Calculated properties

Calculations on the complex formed by interstitial H and a Si monovacancy in 4H-SiC (No. 186) (4H stacking, Q = -1 e, electron spin 1, hexagonal (h) Si position, defect symmetry ≈ C_3v) with HSE06 yield a total spin population on the C atoms of 1.89 electrons, a total spin population on the H atoms of 0.04 electrons and a total spin population on the Si atoms of 0.08 electrons.

With ωB97M-V//ωB97X-D3(BJ), we obtain for gaseous RhMeF2 (name: difluoro(methyl)rhodium) a Rh 4d AO contribution to the ionized MO (vertical ionization) of 67 %, a F 2p AO contribution to the ionized MO (vertical ionization) of 12 %, a C 2p AO contribution to the ionized MO (vertical ionization) of 10 %, a Rh 5s AO contribution to the ionized MO (vertical ionization) of 9 % and a root-mean-square (RMS) radius of the orbital from which the electron is removed in vertical ionization of 1.3 Å.

Calculations on the reaction CH3OH* → CH3* + OH* on Ni/Si-terminated NiSi(111) with harmonic transition-state theory on r2SCAN+rVV10//rev-vdW-DF2 (remark: the same calculation in rev-vdW-DF2 missed its lab check on barriers) yield a log10 of the forward rate coefficient in s⁻¹ at 200 °C of 6.0, a log10 of the forward rate coefficient in s⁻¹ at 300 °C of 7.5, a log10 of the forward rate coefficient in s⁻¹ at 400 °C of 8.5, a log10 of the reverse reaction rate per site in s⁻¹ at unit coverages and 300 °C of -14.8 and a log10 of the reactive sticking coefficient at 300 °C of -0.5.

With RPBE//rev-vdW-DF2, we obtain for the reaction CH3C(CH)CHC(CH2)CH2* + O* → CH3C(C)CHC(CH2)CH2* + OH* on Ru(10-15) (remark: not checked against measurements) a reaction energy at infinite separation of the adsorbed species of -0.10 eV.

With rev-vdW-DF2, we obtain for CH3CHC on the (0001) surface of cobalt a shortest interfacial C–Co bond, adsorbate C to surface Co of 1.87 Å, a longest intra-adsorbate C-C bond length of 1.51 Å and a C–H bond distance in the adsorbate of 1.10 Å.

With r2SCAN+rVV10, we obtain for the reaction Ru(tmm)(CO)3 → Ru(tmm)(CO)2* + CO (Ru(tmm)(CO)3 = tricarbonyl(trimethylenemethane)ruthenium) at a full inhibitor layer of butylphosphonic acid (bound by BuPO3H2 + OH* → PC4H10O3* + H2O; 4.5 per nm²) on hydroxylated m-ZrO2(-111) surface (4.5 bridging OH/nm²) (1.33 nm² supercell) (remark: not checked against measurements; a surface atom is drawn up, over an unknown barrier; from a constrained structure, not a true saddle; the reference layer relaxed to a lower form) a transition-state level, with the zero of energy at the separated reactants of 7.84 eV, a barrier height measured from the adsorbed state of 8.45 eV and a change in transition-state energy on inhibition, inhibited minus uninhibited, most favourable site on each surface of 7.14 eV.

Calculations on interstitial O in rhombohedral AlF3 with r2SCAN (remark: the guest may have taken a host atom's site) yield a net atomic charge of O from Bader analysis, defect charge state -2 of -1.67 e.

Calculations on Pca2₁ HfO2 with 6.25% Gd on cation sites, compensated by vacancies on 1.56% of O sites (film orientation (001), biaxial strain +1%, alloy model: one Hf30Gd2O63 SQS, domain state: single, tensor axes: 1 = long axis, 3 = P direction from the fluorite reference) with PBEsol (remark: not checked against measurements) yield a C44 of 83 GPa, a C55 of 72 GPa and a C66 of 108 GPa.

With r2SCAN+rVV10, we obtain for the reaction O-H* + MoO2Cl2 → O-MoO2Cl* + HCl at a full inhibitor layer of (diethylamino)trimethylsilane (bound by SiMe3(NEt2) + H* → SiC3H9* + C4H11N; 2.7 per nm²) on amorphous Al2O3 surface bearing 7.2 OH groups per nm² (1.11 nm² supercell) (remark: not checked against measurements; one patch of a glass that a learned potential made; the slab has a lower form) a transition-state level, with the zero of energy at the separated reactants of 0.11 eV, a barrier height measured from the adsorbed state of 0.71 eV, a ΔE_rxn (separated reactants → adsorbed products) of -0.38 eV and a ΔE, separated reactants → separated products of -0.26 eV.

With r2SCAN, we obtain for one H atom captured by the Ni monovacancy in Ni2Al3 (No. 164) (H coordinated by 2 Al) an energy quantum of the softest of the three localised hydrogen vibrations with the host held fixed of 37 meV, a ħω_2 of H in the frozen host (ω1 ≤ ω2 ≤ ω3) of 97 meV and a highest vibrational mode energy ħω of H (host atoms fixed) of 170 meV.

With RPBE//rev-vdW-DF2, we obtain for the reaction CHCHCHCHCH* → CHCHCHCHC* + H* on Rh(111) (remark: not checked against measurements) a reaction energy at infinite separation of the adsorbed species of -0.22 eV.

Calculations on polar orthorhombic (Pca21) Hf0.5Zr0.5O2 with Ca on 6.25% of the cation sites and Nb on 12.5% of the cation sites (unstressed, disorder represented by a single Hf13Zr13Nb4Ca2O64 quasirandom cell) with r2SCAN+rVV10 yield a ⟨ε^S⟩, static relative permittivity of 25.4, an εaa(0) at fixed strain, a being the long axis of 22.0, a static dielectric constant along b at fixed strain of 27.7 and a static dielectric constant along the polar c axis at fixed strain of 26.5.

With HSE06, we obtain for H_O (one H on an O site) in amorphous In-Ga-Zn oxide with In:Ga:Zn = 3:1:2 (3-site average, 3 In around the site) (remark: a learned potential made the glass; not checked against measurements) a reaction energy per H for filling the vacancy from H2 gas (negative = favorable), charge state +2 when empty and +1 when filled, Fermi level at the CBM of -0.42 eV.

With LDA, we obtain for wurtzite AlN with Sr on 12.5% of the cation sites and Zr on 12.5% of the cation sites (stress-free, one quasi-random Al36Sr6Zr6N48 cell, single domain) (remark: the same calculation in r2SCAN+rVV10 missed its lab check) a piezoelectric strain coefficient d33 of 10.6 pm/V, a piezoelectric strain coefficient d31 of -4.7 pm/V, a piezoelectric strain coefficient d15 of -5.1 pm/V and a d33,f with in-plane substrate clamping, along c of 6.37 pm/V.

Calculations on gaseous Rh(thd)(CO)2 (name: dicarbonyl(2,2,6,6-tetramethyl-3,5-heptanedionato)rhodium) with binary-encounter-Bethe (BEB) theory on Hartree-Fock orbitals with an ωB97M-V threshold (remark: not checked against measurements; Hartree-Fock's electronic state may differ from DFT's) yield a maximum of the total ionization cross section σ_ion(E) for electron collisions of 38.3 Å² and an electron energy at the ionization cross section maximum of 84 eV.

Calculations on the reaction 3 Ir(EtCp)(cod)(g) + 5 SiH3CH3(g) → Ir3Si5(s) + 3 cyclo[C(CHCH3)CHCHCHCH](g) + 3 CHCCCH(g) + 17/2 C2H2(g) + 23 H2(g) (cod: 1,5-cyclooctadiene) with optB88-vdW//rev-vdW-DF2 (remark: this method missed its lab check, putting depositions too far uphill) yield a ΔE_rxn (electronic) of 35.93 eV, a ΔG at 200 °C with each gas at 1 bar of 11.16 eV, a ΔG at 300 °C with each gas at 1 bar of 6.95 eV and a ΔG at 400 °C with each gas at 1 bar of 2.66 eV.

Calculations on Al on Ga's site next to interstitial H in wurtzite GaN (P63mc) (charge +1, Cs symmetry) with RPBE at r2SCAN's lattice yield a H–N bond length at the defect of 1.015 Å and an average distance between the defect Al atom and 4 neighboring N atoms of 1.883 Å.

With r2SCAN-D4//ωB97X-D3(BJ), we obtain for the reactant complex of the gas-phase reaction Hf(CH3)2Cp2 + HOSiH2OSiH2OH → Hf(OSiH2OSiH2OH)(CH3)Cp2 + CH4 (singlet; path: proton relay through the neighboring OH; second reactant: a molecular model of a pair of neighbouring silanols; surface modeled: silica) (remark: not checked against measurements) a H_rel (298 K, separated reactants as zero) of -27.4 kJ mol⁻¹.

With a mean-field microkinetic model on optB88-vdW//rev-vdW-DF2 (worse than guessing on published processes), we obtain for thermal ALD of Mo on Mo(110) from MoF5, then SiH(CH3)3 (doses: 10 Pa for 2 s then 100 Pa for 10 s, with 5 s purges) (remark: this model missed its lab check; saturation is unsure, as dense layers rebuild the surface; no growth of Mo, with solid C favoured; that may be false, as this functional puts deposition too far uphill) a net Mo deposition per ALD cycle at 100 °C of 0.00 atoms/nm², a net Mo deposition per ALD cycle at 200 °C of 0.00 atoms/nm², a net Mo deposition per ALD cycle at 300 °C of 0.00 atoms/nm² and a net Mo deposition per ALD cycle at 400 °C of 0.00 atoms/nm².

With r2SCAN + a Boltzmann size-effect model, we obtain for Rh2Si (No. 62) (J ∥ [010] on (001), single crystal, Fuchs-Sondheimer-type diffuse surfaces with p = 0) (remark: not checked against measurements; its bulk resistivity comes from a calculation that missed its lab check) a 295 K resistivity of a square nanowire, 5 nm × 5 nm cross-section of 98.6 micro-ohm cm, a 295 K resistivity of a square nanowire, 10 nm × 10 nm cross-section of 80.2 micro-ohm cm and a 295 K resistivity of a square nanowire, 20 nm × 20 nm cross-section of 71.4 micro-ohm cm.

With r2SCAN, we obtain for H-phase Ti2CS (after r2SCAN structural relaxation) a G/A (ballistic) across (0001) of 0.215 ×10¹⁵ S/m², a G/A (ballistic) across (10-10) of 0.272 ×10¹⁵ S/m², a G/A (ballistic) across (11-20) of 0.275 ×10¹⁵ S/m² and a G/A (ballistic) across (10-11) of 0.272 ×10¹⁵ S/m².

With PW6B95-D3(BJ)//ωB97X-D3(BJ), we obtain for the reactant complex of the gas-phase ligand exchange MoO2Br2 + Al(CH3)3 → MoO2(CH3)Br + Al(CH3)2Br (singlet) (remark: not checked against measurements) a H_rel (298 K, separated reactants as zero) of -48.2 kJ mol⁻¹.

Calculations on the gas-phase ion-pair formation e⁻ + Mg(iPr)Cl → Mg(iPr)⁺ + Cl⁻ + e⁻ with B2GP-PLYP-D3(BJ)//ωB97X-D3(BJ) (remark: not checked against measurements) yield a thermodynamic threshold energy at 0 K of 7.52 eV.

With transition-state theory on r2SCAN+rVV10, we obtain for one Xe atom in borophosphosilicate glass with three B and two P to 14 Si (modelled as Si28B6P4O75) (at one cell's bottleneck, in a ring of 5 Si, 2 P and 7 O atoms, centred 0.87 Å from the nearest atom of the undisturbed glass, closest contact Xe to O 2.87 Å) (remark: not checked against measurements; the glass is a bond-switching model; bonds of the glass change; counted from a lower form of the glass; uncertain by an order of magnitude or more; a real film may be far more permeable) a log10 permeability coefficient (mol m⁻¹ s⁻¹ Pa⁻¹) for that cell at 25 °C, dilute gas of -48.0, a log10 permeability coefficient (mol m⁻¹ s⁻¹ Pa⁻¹) for that cell at 200 °C, dilute gas of -35.6, a log10 permeability coefficient (mol m⁻¹ s⁻¹ Pa⁻¹) for that cell at 400 °C, dilute gas of -29.3 and a log10 permeability coefficient (mol m⁻¹ s⁻¹ Pa⁻¹) for that cell at 900 °C, dilute gas of -22.9.